rutile TiO2, Ni replacing Ti (Ni(Ti)), charge +1, spin 1/2, about C1 symmetry, nucleus: O with 1 Ni at 1.85 Å and 2 Ti at 2.19 to 2.24 Å, with the most spin by DFT-HSE06 (remark: this charge is never the stable one; the ground state is unsure) → isotropic ¹⁷O hyperfine coupling a -55.7 MHz, axial ¹⁷O hyperfine coupling b (A∥ = a + 2b) -132 MHz, quadrupole coupling eQVzz/h of ¹⁷O -12.2 MHz, field-gradient asymmetry η 0.78, net spin on the atom (in its Voronoi cell) 0.913 electrons, net s spin on the atom (in its PAW sphere) 0.013 electrons
antiferrodistortive SrTiO3, Os replacing Ti (Os(Ti)), charge +1, spin 3/2, about C1 symmetry, nucleus: O with 1 Os at 1.95 Å, 1 Ti at 1.98 Å and 2 Sr at 2.70 Å, 1.95 Å from the atom with the most spin, mean of 2 alike by r2SCAN on HSE06 geometries (remark: some of the distortion may be the host's own; in a test radical the isotropic part was over 25% off the all-electron value) → isotropic ¹⁷O hyperfine coupling a -4.47 MHz, axial ¹⁷O hyperfine coupling b (A∥ = a + 2b) 2.99 MHz
baddeleyite (ZrO2), Ga-F pair (Ga(Zr)–F(O)), charge -1, spin 1/2, on the O site with 3 Zr at a mean 2.09 Å, about C1 symmetry, nucleus: O with 1 Ga at 2.04 Å and 3 Zr at 2.13 to 2.25 Å, 2.04 Å from the atom with the most spin by PBEsol on HSE06 geometries (remark: this charge is never the stable one) → isotropic ¹⁷O hyperfine coupling a -45.7 MHz, axial ¹⁷O hyperfine coupling b (A∥ = a + 2b) -3.43 MHz, quadrupole coupling eQVzz/h of ¹⁷O -2.25 MHz, net spin on the atom (in its Voronoi cell) 0.035 electrons
α-quartz GeO2 (P3121), Si-Hf pair (Si(Ge)–Hf(Ge)), charge +1, spin 1/2, about C1 symmetry, nucleus: O with 1 Ge at 1.74 Å and 1 Hf at 1.91 Å, 3.1 Å from the atom with the most spin by DD-PBE0 on HSE06 geometries (remark: HSE06, which gave the structure, may spread the hole too far) → isotropic ¹⁷O hyperfine coupling a -5.17 MHz, axial ¹⁷O hyperfine coupling b (A∥ = a + 2b) -6.27 MHz, quadrupole coupling eQVzz/h of ¹⁷O -4.59 MHz, net spin on the atom (in its Voronoi cell) 0.036 electrons
monoclinic HfO2 (P21/c), Ag replacing Hf (Ag(Hf)), charge +2, spin 1/2, about C1 symmetry, nucleus: O with 1 Ag at 2.02 Å and 2 Hf at 2.16 to 2.22 Å, 2.63 Å from the atom with the most spin by PBEsol on HSE06 geometries → isotropic ¹⁷O hyperfine coupling a -5.94 MHz, axial ¹⁷O hyperfine coupling b (A∥ = a + 2b) -9.25 MHz, quadrupole coupling eQVzz/h of ¹⁷O -10.1 MHz, net spin on the atom (in its Voronoi cell) 0.060 electrons
HfZrO4 (Pc), Ga on Hf's site next to W on Hf's site, polar orthorhombic phase, Hf and Zr in alternate (001) planes, charge -2, spin 3/2, about C1 symmetry, nucleus: O with 1 Hf at 2.03 Å and 2 Zr at 2.03 to 2.15 Å, 2.86 Å from the atom with the most spin by PBEsol on HSE06 geometries → isotropic ¹⁷O hyperfine coupling a -8.21 MHz, axial ¹⁷O hyperfine coupling b (A∥ = a + 2b) -0.86 MHz, quadrupole coupling eQVzz/h of ¹⁷O 0.86 MHz, net spin on the atom (in its Voronoi cell) 0.036 electrons
bixbyite In2O3, vacancy-Zr pair (V(In)–Zr(In)), charge -1, spin 1/2, on the In site with 6 O at a mean 2.18 Å and the In site with 6 O at a mean 2.19 Å, about C1 symmetry, nucleus: O with 3 In at 2.16 to 2.30 Å, with the most spin by r2SCAN on HSE06 geometries (remark: this charge is never the stable one; in a test radical the isotropic part was over 25% off the all-electron value) → isotropic ¹⁷O hyperfine coupling a -89.1 MHz, axial ¹⁷O hyperfine coupling b (A∥ = a + 2b) -116 MHz
zircon-type HfSiO4, Cu replacing Hf (Cu(Hf)), charge +1, spin 2, about C1 symmetry, nucleus: O with 1 Si at 1.63 Å, 1 Cu at 1.97 Å and 1 Hf at 2.28 Å, 1.97 Å from the atom with the most spin by DD-PBE0 on HSE06 geometries (remark: a lower, rearranged state exists) → isotropic ¹⁷O hyperfine coupling a -17.7 MHz, axial ¹⁷O hyperfine coupling b (A∥ = a + 2b) -5.15 MHz, net spin on the atom (in its Voronoi cell) 0.124 electrons
θ-Al2O3 (C2/m), N on O's site next to interstitial H, charge -1, spin 1/2, on the O site with 3 Al at a mean 1.83 Å, about Cs symmetry, nucleus: O with 3 Al at 1.78 Å, 2.93 Å from the atom with the most spin by PBEsol on HSE06 geometries (remark: this charge is never the stable one) → isotropic ¹⁷O hyperfine coupling a -112 MHz, axial ¹⁷O hyperfine coupling b (A∥ = a + 2b) -7.05 MHz, quadrupole coupling eQVzz/h of ¹⁷O 3.00 MHz, net spin on the atom (in its Voronoi cell) 0.059 electrons
MgO, vacancy-N pair (V(Mg)–N(O)), charge -1, spin 1, about C2v symmetry, nucleus: O with 6 Mg at 2.09 to 2.11 Å, 3.01 Å from the atom with the most spin, mean of 2 alike by PBEsol on HSE06 geometries → isotropic ¹⁷O hyperfine coupling a 1.47 MHz, axial ¹⁷O hyperfine coupling b (A∥ = a + 2b) -0.13 MHz, net spin on the atom (in its Voronoi cell) -0.003 electrons
β-Ga2O3 (C2/m), Mg on Ga's site next to Si on Ga's site, charge +1, spin 1/2, on the Ga site with 4 O at a mean 1.84 Å and the Ga site with 6 O at a mean 2.00 Å, about C1 symmetry, nucleus: O with 2 Ga at 1.92 to 2.09 Å and 1 Mg at 2.14 Å, with the most spin by r2SCAN on HSE06 geometries (remark: in a test radical the isotropic part was over 25% off the all-electron value) → isotropic ¹⁷O hyperfine coupling a -90.8 MHz, axial ¹⁷O hyperfine coupling b (A∥ = a + 2b) -111 MHz
low quartz (SiO2), S-B pair (S(O)–B(Si)), charge 0, spin 1/2, about C1 symmetry, nucleus: O with 2 Si at 1.61 to 1.62 Å, 2.93 Å from the atom with the most spin by r2SCAN on HSE06 geometries (remark: in a test radical the isotropic part was over 25% off the all-electron value) → isotropic ¹⁷O hyperfine coupling a -9.92 MHz, axial ¹⁷O hyperfine coupling b (A∥ = a + 2b) -5.82 MHz
cubic Y2O3, Ca-Al pair (Ca(Y)–Al(Y)), charge 0, spin 1/2, on the Y site with 6 O at a mean 2.28 Å and the Y site with 6 O at a mean 2.28 Å, about C1 symmetry, nucleus: O with 4 Y at 2.23 to 2.35 Å, 2.81 Å from the atom with the most spin by DD-PBE0 on HSE06 geometries (remark: a lower, rearranged state exists) → isotropic ¹⁷O hyperfine coupling a -10.3 MHz, axial ¹⁷O hyperfine coupling b (A∥ = a + 2b) -7.56 MHz, quadrupole coupling eQVzz/h of ¹⁷O 0.86 MHz, net spin on the atom (in its Voronoi cell) 0.041 electrons
InGaZnO4 (P2/m), vacancy-vacancy pair (V(O)–V(O)), Ga and Zn ordered in rows, charge +1, spin 1/2, on the O site with 3 In and 1 Zn at a mean 2.12 Å and the O site with 3 In and 1 Zn at a mean 2.12 Å, about C2h symmetry, nucleus: O with 1 Ga at 1.94 Å and 3 In at 2.19 to 2.24 Å, 2.19 Å from the atom with the most spin, mean of 4 alike by PBEsol on HSE06 geometries (remark: this charge is never the stable one) → isotropic ¹⁷O hyperfine coupling a -23.6 MHz, axial ¹⁷O hyperfine coupling b (A∥ = a + 2b) -1.91 MHz, quadrupole coupling eQVzz/h of ¹⁷O -1.53 MHz, net spin on the atom (in its Voronoi cell) 0.018 electrons
tetragonal rutile SnO2, Rh replacing Sn (Rh(Sn)), charge +1, spin 1, about D2h symmetry, nucleus: O with 1 Rh at 1.96 Å and 2 Sn at 2.10 to 2.13 Å, 1.96 Å from the atom with the most spin, mean of 4 alike by PBEsol on HSE06 geometries → isotropic ¹⁷O hyperfine coupling a -3.13 MHz, axial ¹⁷O hyperfine coupling b (A∥ = a + 2b) -11.2 MHz, net spin on the atom (in its Voronoi cell) 0.140 electrons
hexagonal La2O3, Zr replacing La (Zr(La)), charge 0, spin 1/2, about Cs symmetry, nucleus: O with 1 Zr at 2.15 Å and 3 La at 2.32 to 2.37 Å, 2.15 Å from the atom with the most spin by DFT-HSE06 (remark: this charge is never the stable one) → isotropic ¹⁷O hyperfine coupling a -6.45 MHz, axial ¹⁷O hyperfine coupling b (A∥ = a + 2b) -6.03 MHz, net spin on the atom (in its Voronoi cell) 0.072 electrons, net s spin on the atom (in its PAW sphere) 0.001 electrons, net p spin on the atom (in its PAW sphere) 0.025 electrons
zircon (ZrSiO4), H-Y pair (H(i)–Y(Zr)), charge -1, spin 1/2, about C1 symmetry, nucleus: O with 1 Si at 1.61 Å and 2 Zr at 2.20 to 2.22 Å, 2.22 Å from the atom with the most spin by r2SCAN on HSE06 geometries (remark: this charge is never the stable one; in a test radical the isotropic part was over 25% off the all-electron value) → isotropic ¹⁷O hyperfine coupling a 2.44 MHz, axial ¹⁷O hyperfine coupling b (A∥ = a + 2b) -0.91 MHz